| crystal | space group | method | formation energy from the elements [eV per atom] | experiment |
|---|---|---|---|---|
| Sc$_{4}$Zr$_{2}$Ru$_{2}$Al | No. 71 | DFT (r2SCAN) | -0.37 | - |
| GeO2 | I-43m | DFT (r2SCAN) | -1.72 | GeO2 (hexagonal, P3121): formation enthalpy = -551 kJ/mol (298 K) |
| ThOCl | No. 166 | r2SCAN+rVV10 | -3.18 | - |
| Na$_{2}$RuRh$_{3}$B$_{4}$ | No. 5 | DFT (r2SCAN) | -0.26 | - |